First-principles data

zinc-blende GaSb, F at an interstitial site; HSE06; distance from the F atom to its nearest neighbour, Ga (charge +1) 1.94 Å